Computed values

According to PBE, ordered Sn₀.₂₅Ge₀.₅₆₂₅Si₀.₁₈₇₅ (Cm) (biaxially strained by -3% in the (100) plane) has a lattice parameter along the a axis of 28.63 Å, a cell length b of 4.053 Å, a lattice parameter c of 7.037 Å, a mass density of 5.083 g/cc, a mean nearest-neighbour distance of 2.475 Å and a distance from tin to the closest atom in its first coordination shell of 2.553 Å.

According to WC, a sheet of GeP has a VBM depth below vacuum of 5.63 eV.

According to PBEsol, PtAgCuAl (Pmmm) ([010] axis strained uniaxially by -1.6%) has an electronic density of states near the Fermi level (within about 0.2 eV) of 0.393 states/eV per atom, a ⟨vF⟩ of 6.758 10⁵ m/s, a strain energy of 0.717 meV per atom and a longitudinal stress in uniaxial tension (+) or compression (−) of -0.967 GPa.

At the PBE0@PBE level, an atomically thin sheet of BiSbS₃ shows a computed direct band gap of 2.332 eV.

According to PBE, CoNi₄B₂Si (I4/mcm) has a lattice parameter along the a axis of 5.488 Å and a lattice parameter c of 10.05 Å.

At the PBEsol level, PtNi₅Ge₂Si₄ (Pm) (biaxially strained by -1.5% in the (010) plane) shows a distance from Si to its farthest first-shell neighbor of 2.763 Å and an out-of-plane strain normal to (010) of 2.038 %.

When unstrained ZnSe (zincblende, F-43m) is measured, the static permittivity is 9.2. At the PBEsol level, wurtzite ZnSe (P63mc) (+3% biaxial strain in the (0001) plane) (remark: doubtful) shows a static εr of 10.8.

At the PET-OMat-S (machine-learned potential) level, Mg₃SnGe₂Si₂N₈ (P1) shows a bulk modulus K of 139 GPa.

At the SevenNet-0 (machine-learned potential) level, LaErPAs (R3m) shows a softest optical mode frequency at q = 0 (negative if unstable) of 71.72 1/cm.

According to PBE+D3(BJ), Mo₃VS₈ (Pmm2) (biaxially strained by +0.5% in the (010) plane) has an electronic density of states near the Fermi level (within about 0.4 eV) of 0.242 states/eV per atom, a strain energy of 0.756 meV per atom and a mean in-plane stress σ∥ (positive = tensile) of 1.363 GPa.

According to PET-MAD-S 1.6 (machine-learned potential), Al₃PAsSb (P3m1) has an arithmetic mean of the Voigt and Reuss shear moduli of 35.95 GPa, an aggregate Young's modulus Y (VRH) of 90.90 GPa, a C11 of 114.3 GPa, a C12 of 39.74 GPa, a C13 of 33.92 GPa and a C33 of 135.1 GPa.

At the r2SCAN level, ordered Hf₀.₇₅Ti₀.₂₅O₂ (P4̄m2) (remark: doubtful: it includes the strain energy of another functional's geometry) shows a ΔEf of -3.68 eV/atom.

According to PET-OMat-S (machine-learned potential), ordered Ga₀.₅Al₀.₅Sb (Ima2) has a bulk modulus K of 48 GPa.

At the LDA level, Mg₄PdZn (C2/m) ([010] axis strained uniaxially by -0.5%) shows an electronic density of states near the Fermi level (within about 0.2 eV) of 0.286 states/eV per atom.

Experiment gives CdS (hexagonal, P63mc) a band gap of 2.42 eV. According to HSE06@PBE, cadmium(II) sulfide (P6₃/mmc) has a computed band gap of 1.65 eV.

At the rev-vdW-DF2 level, NbMoSSe₃ (P3m1) shows an electronic density of states near the Fermi level (within about 0.4 eV) of 0.419 states/eV per atom.